{"compound": "orthorhombic TiCr2Ge6", "space_group": "C222", "system": "-1.5% (001) biaxial strain", "method": "PBE", "volume [Å³/atom]": 14.5}
{"compound": "La2FeAlO6", "space_group": "R-3", "system": "+0.75% biaxial strain in the (0001) plane", "method": "PBE", "remark": "not the ground state", "volume [Å³/atom]": 12.0}
{"compound": "rhombohedral LaNi3", "space_group": "R-3m", "system": "+1% (0001) biaxial strain", "measured": "unstrained LaNi3 (hexagonal, R-3m): a = 5.083, c = 25.09 Å", "method": "PBEsol", "lattice constant a [Å]": 5.016, "lattice constant c [Å]": 24.42, "density [g/cm³]": 8.847, "mean distance to the nearest neighbour [Å]": 2.556, "shortest distance from La to its first shell of neighbours [Å]": 2.876, "longest distance from La to its first shell of neighbours [Å]": 3.383}
{"compound": "hexagonal ErSi2", "system": "-3% (0001) biaxial strain, out-of-plane dimension fixed", "method": "r2SCAN", "remark": "doubtful", "density of states within about 0.2 eV of the Fermi level [states/eV per atom]": 1.170, "mean Fermi velocity [10⁵ m/s]": 3.295, "spin polarisation near the Fermi level [%]": -53.85}